Simulation summary

ordered In0.5Ga0.5As (#123) | LDA | average DOS within approximately ±0.4 eV of the Fermi level 0.494 states/eV per atom | enthalpy of mixing ΔH_mix from the Fm-3m end members InAs and GaAs 39.92 meV atom⁻¹ | arithmetic mean of the Voigt and Reuss shear moduli 32.22 GPa | Hill-averaged Young's modulus 84.86 GPa | Hill-averaged Poisson ratio 0.317 | v_L (polycrystal) 4.226 km s⁻¹
Ga2In6N5As3 (#156), neutral O interstitial (O_i), 48-atom supercell | r²SCAN (remark: doubtful: the cells may differ in a second way, such as a distortion that only some of them made, so their differences needn't come from the stated change) | average DOS within approximately ±0.4 eV of the Fermi level 0.103 states/eV per atom
Au2Ni(110) slab (#139), 10.0 Å thick | HSE | WF 5.2 eV
IrMnMoSi (#216) | vdW-DF (remark: doubtful) | magnetization M 0.5 μ_B/atom